Simulation summary

Crystal	Space group	System	Method	Remark	Result
InGaZnO4	P2/m	nearest-neighbor W_In–V_Ga pair, ordered cation distribution, stable (not metastable) configuration for each charge state	hybrid DFT (HSE06)	the supercell may bias an open shell's anisotropy; not checked against measurements	slope of the formation energy with tensile biaxial strain in the (001) plane (charge +1, Fermi level at the valence band top) 43 meV/%; slope of the formation energy with tensile strain under uniaxial stress along [100] (charge +1, Fermi level at the valence band top) 13 meV/%
monoclinic ZrO2	P21/c	Cl on O's site next to interstitial H, in its lowest form at each charge	DD-r2SCAN	the supercell may bias an open shell's anisotropy; not checked against measurements	slope of the formation energy with tensile biaxial strain in the (001) plane (charge -1, Fermi level at the valence band top) -240 meV/%; slope of the formation energy with tensile strain under uniaxial stress along [100] (charge -1, Fermi level at the valence band top) -87 meV/%
monoclinic HfO2	-	Co_Hf, minimum-energy configuration at every charge state	DFT (r2SCAN)	the supercell may bias an open shell's anisotropy; not checked against measurements	slope of the formation energy with tensile biaxial strain in the (001) plane (charge -1, Fermi level at the valence band top) 54 meV/%; slope of the formation energy with tensile strain under uniaxial stress along [100] (charge -1, Fermi level at the valence band top) -17 meV/%
α-Al2O3	-	Be_Al, minimum-energy configuration at every charge state	DD-r2SCAN	the supercell may bias an open shell's anisotropy; not checked against measurements	slope of the formation energy with tensile biaxial strain in the (001) plane (charge +1, Fermi level at the valence band top) 111 meV/%; slope of the formation energy with tensile strain under uniaxial stress along [100] (charge +1, Fermi level at the valence band top, minimum over orientations) 33 meV/%; slope of the formation energy with tensile strain under uniaxial stress along [100] (charge +1, Fermi level at the valence band top, maximum over orientations) 43 meV/%
alpha-quartz SiO2	P3_221	Cu_Si, minimum-energy configuration at every charge state	DD-r2SCAN	the supercell may bias an open shell's anisotropy; a doubtful electronic state; not checked against measurements	slope of the formation energy with tensile biaxial strain in the (001) plane (charge 0) -29 meV/%; slope of the formation energy with tensile strain under uniaxial stress along [100] (charge 0, minimum over orientations) -21 meV/%; slope of the formation energy with tensile strain under uniaxial stress along [100] (charge 0, maximum over orientations) 5 meV/%
beta-Ga2O3	C2/m	Mo on Ga's site, in its lowest form at each charge	hybrid DFT (HSE06)	the supercell may bias an open shell's anisotropy; not checked against measurements	slope of the formation energy with tensile biaxial strain in the (001) plane (charge +2, Fermi level at the valence band top) -60 meV/%; slope of the formation energy with tensile strain under uniaxial stress along [100] (charge +2, Fermi level at the valence band top) 20 meV/%
ordered Hf0.5Zr0.5O2	Pc	nearest-neighbor C_O–F_O pair, ordered alloy, lowest-energy configuration for each charge state	DFT (r2SCAN)	the supercell may bias an open shell's anisotropy; not checked against measurements	slope of the formation energy with tensile biaxial strain in the (001) plane (charge -2, Fermi level at the valence band top) -112 meV/%; slope of the formation energy with tensile strain under uniaxial stress along [100] (charge -2, Fermi level at the valence band top) 29 meV/%
beta-Si3N4	-	nearest-neighbor O_N–O_i pair, minimum-energy configuration at every charge state	DD-r2SCAN	the supercell may bias an open shell's anisotropy; not checked against measurements	slope of the formation energy with tensile biaxial strain in the (001) plane (charge 0) -152 meV/%; slope of the formation energy with tensile strain under uniaxial stress along [100] (charge 0, minimum over orientations) -60 meV/%; slope of the formation energy with tensile strain under uniaxial stress along [100] (charge 0, maximum over orientations) -34 meV/%
MgO	-	Ag_Mg, minimum-energy configuration at every charge state	hybrid DFT (HSE06)	the supercell may bias an open shell's anisotropy; not checked against measurements	slope of the formation energy with tensile biaxial strain in the (001) plane (charge +1, Fermi level at the valence band top) -80 meV/%; slope of the formation energy with tensile strain under uniaxial stress along [110] (charge +1, Fermi level at the valence band top) -38 meV/%
rutile SnO2	P42/mnm	N on O's site next to N on O's site, in its lowest form at each charge	DD-r2SCAN	the supercell may bias an open shell's anisotropy; not checked against measurements	slope of the formation energy with tensile biaxial strain in the (001) plane (charge +2, Fermi level at the valence band top) -9 meV/%; slope of the formation energy with tensile strain under uniaxial stress along [100] (charge +2, Fermi level at the valence band top, minimum over orientations) -48 meV/%; slope of the formation energy with tensile strain under uniaxial stress along [100] (charge +2, Fermi level at the valence band top, maximum over orientations) 44 meV/%
argutite (GeO2)	-	Y_Ge, minimum-energy configuration at every charge state	HSEsol	the supercell may bias an open shell's anisotropy; not checked against measurements	slope of the formation energy with tensile biaxial strain in the (001) plane (charge +1, Fermi level at the valence band top) -276 meV/%; slope of the formation energy with tensile strain under uniaxial stress along [100] (charge +1, Fermi level at the valence band top) -72 meV/%
A-type La2O3	-	nearest-neighbor Ge_La–V_La pair, minimum-energy configuration at every charge state	hybrid DFT (HSE06)	not checked against measurements	slope of the formation energy with tensile biaxial strain in the (001) plane (charge -2, Fermi level at the valence band top) 128 meV/%; slope of the formation energy with tensile strain under uniaxial stress along [100] (charge -2, Fermi level at the valence band top, minimum over orientations) 6 meV/%; slope of the formation energy with tensile strain under uniaxial stress along [100] (charge -2, Fermi level at the valence band top, maximum over orientations) 29 meV/%